Computed values

Within r2SCAN + SOC, FePt5Ga2 (Cmmm, #65) is found to have a magnetocrystalline anisotropy energy per unit volume of 1.10 MJ/m³ and a MAE of 0.81 meV per magnetic atom.
The Ba_In defect in bixbyite In2O3 (Ia-3, #206) (8a site (0, 0, 0), most favorable growth conditions for the defect) was studied in r2SCAN with HSE06 band edges, where its E_f(q = +2, E_F = E_VBM) equals 2.25 eV, its E_f(q = 0, E_F = E_VBM) equals 3.35 eV and its E_f(q = -1, E_F = E_VBM) equals 4.37 eV.
Within r2SCAN+rVV10, the Nb(110)/Y3Al5O12(110) interface is found to have a dipole-induced potential shift at the interface of 1.54 eV.
Within DFT-r2SCAN, Zn4P6N12S (I-43m) (at 600 K) is found to have a percentage contribution of four-phonon processes to the scattering of heat-carrying phonons of 8 and a coherences' conductivity κ_C as a percentage of total lattice thermal conductivity of 4.
BaAg2SnSe4 (I222, #23) was studied in r2SCAN+rVV10, where its square root of the a-axis mean-square displacement of Sn at 298 K equals 0.105 angstrom, its Sn rms displacement from equilibrium along b, ⟨u_b²⟩^(1/2), at 298 K equals 0.115 angstrom, its root-mean-square displacement of tin along the c axis at 298 K equals 0.114 angstrom, its square root of the a-axis mean-square displacement of Se at 298 K equals 0.118 angstrom, its Se rms displacement from equilibrium along b, ⟨u_b²⟩^(1/2), at 298 K equals 0.121 angstrom and its root-mean-square displacement of selenium along the c axis at 298 K equals 0.131 angstrom.
Within r2SCAN with HSE06 band edges, interstitial Cl in RbZn(HSeO3)2Cl (P2/c) (remark: further charges may be stable) is found to have a transition level (-/+) above E_v of 1.84 eV and a transition level (-/+) below E_c of 4.07 eV.
Within DFT-r2SCAN, MgIrCuZn (Pmmm, #47) is found to have an EFG V_zz (Ir) of 9.22 ×10²¹ V/m² and an electric field gradient asymmetry η at the iridium nucleus of 0.76.
Within r2SCAN with HSE06 band edges, the Ga_S defect in orthorhombic AgGaS2 (4a site (0.1, 0.14, 0.61), most favorable growth conditions for the defect) (remark: further charges may be stable) is found to have an E_f(q = +3, E_F = E_VBM) of 0.37 eV and an E_f(q = +2, E_F = E_VBM) of 1.11 eV.
CrNi2Pt (I-4m2) was studied in DFT-r2SCAN, where its EFG V_zz (Pt) equals -0.85 ×10²¹ V/m² and its electric field gradient asymmetry η at the platinum nucleus equals 0.03.
AgCu2SbS4 (I-42m, #121) was studied in HSE06 + SOC, where its intrinsic conductivity normalised by the relaxation time τ at 600 K equals 0.0029 ×10¹⁸ per Ω m s and its intrinsic conductivity normalised by the relaxation time τ at 900 K equals 0.058 ×10¹⁸ per Ω m s.
Within r2SCAN with HSE06 band edges, the V_Ce defect in CeHf3O8 (P-1, #2) is found to have a transition level (3+/4+) above E_v of 0.80 eV and a transition level (3+/4+) below E_c of 3.12 eV.
I-42d CdSiAs2(110) on I4mm Pb2ZrTiO6(100) [perovskite (110)] was studied in r2SCAN+rVV10, where its ideal work of separation (W_sep) equals 0.75 J m⁻² and its dipole-induced potential shift at the interface equals 1.67 eV.
Holes in Bi4GeTe6S (P-3m1, #164) was studied in HSE06 + SOC, where its 300 K Seebeck coefficient when doped to 1e+21 carriers per cubic centimeter equals 6 uV/K.
Within DFT-r2SCAN, L10 AgAu (P4/mmm) is found to have a spectral extent of optical hyperbolicity of 0.00 eV.
Within DFT-r2SCAN, La2CoSn4 (Amm2, #38) is found to have a Curie–Weiss temperature of -67 K.
Sc5Mg2RhPt2 (P4/mbm, #127) was studied in DFT-r2SCAN, where its EFG V_zz (Pt) equals -21.8 ×10²¹ V/m² and its electric field gradient asymmetry η at the platinum nucleus equals 0.97.